First-principles data

Compound & Symmetry & System & Functional & Remark & Result \\
\hline
Fe3Se4 & R-3 & - & DFT (PBEsol) & doubtful: the average over energy may be far from the value at the Fermi level itself, and can even change the other way & DOS within ~0.4 eV of E_F 0.698 states/eV per atom; spin polarisation in the vicinity of the Fermi level 11.84 % \\
Y3Se2 & R-3m & - & r2SCAN meta-GGA & - & DOS within ~0.4 eV of E_F 0.742 states/eV per atom \\
TiPt5P & P4/mmm & Cl_P center, 1 in 4 & HSE06 hybrid DFT & - & DOS within ~0.4 eV of E_F 0.328 states/eV per atom \\
SnGe3 & I-42d & - & HSE06 hybrid DFT & - & DOS within ~0.4 eV of E_F 0.018 states/eV per atom \\
TiTa2VC3 & R3m & Si_C center (next to 3 Ta and 3 V), 1 in 12 & DFT (PBEsol) & doubtful: the average over energy may be far from the value at the Fermi level itself, and can even change the other way & DOS within ~0.4 eV of E_F 0.561 states/eV per atom \\
Hf3S4SeTe & Cm & P_Se center, 1 in 4 & rVV10 & - & DOS within ~0.4 eV of E_F 0.114 states/eV per atom \\
cubic UO2 & - & - & r²SCAN+SOC & doubtful & DOS within ~0.4 eV of E_F 1.176 states/eV per atom \\
Cu2AgSn3Sb3 & R3 & - & r²SCAN+rVV10 & - & DOS within ~0.4 eV of E_F 0.417 states/eV per atom; mixing enthalpy with respect to P3m1 CuSnSb and P3m1 AgSnSb 12.98 meV/atom \\